r2SCAN+rVV10 run on SiO2(101) (α-cristobalite, 4.9 single silanols/nm²), band of the bend of CH bonded to two C and Hf (mixed with the C-C stretch of CH bonded to two C and Hf; the 3rd highest in wavenumber of 7 such; 3 modes per cell) at the reacting site after the step O-H* + Hf(MeCp)2Me(OMe) → O-Hf(MeCp)Me(OMe)* + MeCpH, 1.6 nm² supercell (remark: the product may have lower forms) finished: proportion of the band due to the named motion = 63 %
r2SCAN+rVV10 run on β-Si3N4(0001) surface terminated with 6.0 NH2 and 6.0 NH per nm², band of the rock of NH2 bonded to Si (mixed with the Si-N stretch of NH2 bonded to Si; the higher in wavenumber of 2 such; 4 modes per cell) at the reacting site after the step N-MoF5* + NH3 → N-MoF4(NH2)* + HF (earlier: MoF6 binds at N-H and loses F as HF; one surface proton had also moved), 1.5 nm² supercell (remark: the product may have lower forms; less sure, as it couples to atoms that were held) finished: proportion of the band due to the named motion = 67 %
r2SCAN+rVV10 run on clean Si(001)-2×1, band of the rock of BH2 bonded to C and Si (mixed with the antisymmetric Si-C stretch of C bonded to B and three Si; one mode per cell) at the reacting site after the step BH3(g) → BH2* + H* (at the two atoms of one dimer (bare Si and bare C)), 2.4 nm² cell (remark: the product may have lower forms) finished: proportion of the band due to the named motion = 63 %
r2SCAN+rVV10 run on amorphous InGaZnO4 with 6.9 OH per nm², band of the rock of CH2 bonded to C and N (mixed with the rock of CH3 bonded to C; the lower in wavenumber of 2 such; 2 modes per cell) at the reacting site before the step O-H* + O-SiH2(NEt2)* → (O)2SiH2* + HNEt2 (earlier: SiH2(NEt2)2 binds at O-H and loses NEt2 as HNEt2), 1.2 nm² cell (remark: one small patch, and a learned potential made the glass) finished: proportion of the band due to the named motion = 48 %
r2SCAN+rVV10 run on O/Ir(111) at θ = 1/4 ML, fcc hollow sites, (2×2), band of the bend of CH bonded to two C and Ru (mixed with the twist of CH2 bonded to two C; C-C stretch of CH bonded to two C and Ru; the 3rd highest in wavenumber of 6 such; 5 modes per cell) at the reacting site after the step Ru(EtCp)2 → C14H17Ru* + H* (Ru(EtCp)2 dissociates at a C-H bond of an ethyl's CH3), 1.0 nm² supercell (remark: the product may have lower forms) finished: proportion of the band due to the named motion = 41 %
r2SCAN+rVV10 run on pristine Mo(110) slab, band of the bend of CH bonded to two C and two Mo (the 3rd highest in wavenumber of 3 such; one mode per cell) at the reacting site after the step aniline → NHPh* + H* (aniline dissociates at a bond to H), 1.1 nm² supercell (remark: the product may have lower forms) finished: proportion of the band due to the named motion = 68 %